DFT results

We ran r2SCAN meta-GGA on Ta36InSi17C18 [P-6m2] and found that its minimum optical phonon frequency at q = 0 is 73 cm^-1 and its maximum zone-center phonon frequency without the nonanalytic correction is 672 cm^-1.

We ran r2SCAN+rVV10 on LiInHfZrS6 [C2/c, no. 15] and found that its minimum optical phonon frequency at q = 0 is 37 cm^-1 and its top of the phonon spectrum at Γ with the LO–TO correction applied is 410 cm^-1.

We ran r2SCAN meta-GGA on Ca4UON4 [I4/m] and found that its minimum optical phonon frequency at q = 0 is 166 cm^-1 and its maximum zone-center phonon frequency without the nonanalytic correction is 655 cm^-1.

When La2Ce2O7 (lanthanum cerate) [Fd-3m, no. 227] is calculated with r2SCAN+rVV10, the minimum optical phonon frequency at q = 0 is 80 cm^-1 and the top of the phonon spectrum at Γ with the LO–TO correction applied is 646 cm^-1.